DFT results

Crystal  Space group  System  Functional  Mean isomer shift against CaSnO3 or SnO2 [mm/s]
orthorhombic YPd2Sn4  Pnma  Sn-119 Moessbauer spectrometry  r2SCAN  2.22
orthorhombic Sn4OF6  P2_12_12_1  Sn-119 Moessbauer spectrometry  r2SCAN  3.22
La7Sn3N2  Cmmm  119Sn Mössbauer spectrum  r2SCAN  1.86
orthorhombic Y5Sn11  Immm  Sn-119 Moessbauer spectrometry  r2SCAN  2.23
monoclinic In3Sn2Bi  P2_1/m  Sn-119 Moessbauer spectrometry  r2SCAN  2.56
KMnSn3O8  Cm  119Sn Mössbauer spectrum  r2SCAN  0.21
tetragonal Ba2Pd3CuSn4  P-4m2  Sn-119 Moessbauer spectrometry  r2SCAN  1.96
La3AuSn3  C2/m  119Sn Mössbauer spectrum  r2SCAN  1.93
tetragonal La2Ag3ZnSn4  P-4m2  Sn-119 Moessbauer spectrometry  r2SCAN  1.92
tetragonal Y7Sn3C2  I4/mmm  Sn-119 Moessbauer spectrometry  r2SCAN  1.71
Sr4In5Sn6  Cmc21  119Sn Mössbauer spectrum  r2SCAN  2.12
rhombohedral Ta2Ru3Sn2  R3m  Sn-119 Moessbauer spectrometry  r2SCAN  1.30
monoclinic Ba3Au8Sn3  C2/m  Sn-119 Moessbauer spectrometry  r2SCAN  2.08
monoclinic Sr2CaSn8  C2/m  Sn-119 Moessbauer spectrometry  r2SCAN  2.39
orthorhombic Y6Pt2Sn  Immm  Sn-119 Moessbauer spectrometry  r2SCAN  1.81
monoclinic In4Sn5  C2/m  Sn-119 Moessbauer spectrometry  r2SCAN  2.51